Calculated properties

Rb2GeAs2 (Ibam) by r2SCAN+rVV10 shifted to the HSE06 gap => calculated onset above band gap 0.31 eV, onset of direct absorption at 10 per μm 2.23 eV, direct absorption at 589 nm 3.6 per μm, efficiency of an ideal solar cell 0.5 μm thick by direct absorption 19.3 %
KOH (No. 14) by r2SCAN => electron density of states mass 0.46 m_e, effective density of conduction states at 300 K 7.9e+18 per cm³, distance to the next conduction band 1.98 eV, hole mass 2.8 m_e, hole density of states mass 4.9 m_e, effective density of valence states at 300 K 2.7e+20 per cm³
TcCdO4Cl (No. 12) by r2SCAN shifted to the HSE06 gap => refractive index at long wavelengths 1.91, electronic permittivity 3.66, refractive index at 589 nm 1.98, birefringence at long wavelengths 0.033, birefringence at 589 nm 0.036, Abbe number 18
GaPdLiO4 (No. 74) by HSE06 => calculated least direct gap 3.41 eV, calculated band gap with spin-orbit coupling 2.83 eV
C15 Laves phase CeMg2 (Fd-3m) by r2SCAN => mean Bader basin volume (Ce) 31.1 Å³, mean Bader basin volume (Mg) 25.9 Å³
PtNi4Y (No. 65) by r2SCAN => calculated band gap with spin-orbit coupling 0.00 eV
TbGdRb2S4 (No. 164) by r2SCAN+rVV10 => distance to the next valence band of its spin 0.00 eV
CuZnP2O7 (P21/c) by r2SCAN+U => volume 10.8 Å³/atom